alpha-quartz SiO$_{2}$ [#154], interstitial hydrogen paired with interstitial fluorine, charge -1, spin 1/2, about C1 symmetry, nucleus: O with 2 Si at 1.60 to 1.70 Å, 2.29 Å from the atom with the most spin
functional: PBEsol on HSE06 geometries
remark: this charge is never the stable one
¹⁷O hyperfine coupling (A$_{xx}$ + A$_{yy}$ + A$_{zz}$)/3: -29.2 MHz
anisotropic ¹⁷O hyperfine coupling constant b (A∥ = a + 2b): -9.25 MHz
¹⁷O C$_{Q}$: -4.63 MHz
N↑ − N↓ in the atom's Voronoi cell: 0.054 electrons

m-HfO$_{2}$, interstitial cobalt, charge +1, spin 1, about Ci symmetry, nucleus: O with 1 Co at 2.04 Å and 3 Hf at 2.11 to 2.15 Å, 2.04 Å from the atom with the most spin, mean of 2 alike
functional: DD-PBE0 on HSE06 geometries
¹⁷O hyperfine coupling (A$_{xx}$ + A$_{yy}$ + A$_{zz}$)/3: -16.8 MHz
anisotropic ¹⁷O hyperfine coupling constant b (A∥ = a + 2b): -3.46 MHz
¹⁷O C$_{Q}$: 1.93 MHz
N↑ − N↓ in the atom's Voronoi cell: 0.027 electrons